DFT results

PbGeTe2 (R-3m); r2SCAN+rVV10; n-type DOS effective mass: 0.78 m0; effective density of states for electrons at room temperature: 1.7e+19 cm^-3; splitting between the lowest and second-lowest conduction bands: 0.10 eV; hole effective mass: 0.12 m0; valence band DOS mass: 0.24 m0; 300 K effective density of valence-band states NV: 2.9e+18 cm^-3
Heusler Ru2VGa; r²SCAN; ε2^inter(3 eV): 39; ε2^inter(5 eV): 9.9
CaAg4As2 (R-3m); r²SCAN; single-crystal elastic constant C11: 128 GPa; single-crystal elastic constant C12: 69.8 GPa; single-crystal elastic constant C13: 39.8 GPa; single-crystal elastic constant C33: 89.1 GPa; single-crystal elastic constant C44: 18.3 GPa; single-crystal elastic constant C14: 15.7 GPa
Li3Rh2Zn (Fddd); r²SCAN; mean Li Bader volume: 3.4 Å^3; mean Rh Bader volume: 26.6 Å^3; mean Zn Bader volume: 16.8 Å^3
La-Co-Al compound La5Co2Al3 (Cmcm); r²SCAN; Drude plasma frequency: 1.79 eV; root mean square (RMS) electron velocity on the Fermi surface: 1.94 ×10⁵ m/s; figure of merit ρ0λ: 31.9 ×10⁻¹⁶ Ω m²; min. plasma freq.: 1.58 eV; ωp,max: 2.01 eV; figure of merit ρλ along the optimal transport axis: 26.0 ×10⁻¹⁶ Ω m²
platinum rhodium oxide (PtRhO4) (Cmmm); r²SCAN; fractional change in magnetic moment per fractional change in volume: 2.02; B: 256 GPa
sodium copper selenide (NaCuSe) (P4/nmm); r²SCAN; mean Na Bader volume: 9.3 Å^3; mean Cu Bader volume: 13.8 Å^3; mean Se Bader volume: 32.9 Å^3
scandium tungsten boride (ScWB3) (Cmcm); r²SCAN; 450 nm reflectance: 47 %; 550 nm reflectance: 54 %; 633 nm reflectance: 52 %; 650 nm reflectance: 53 %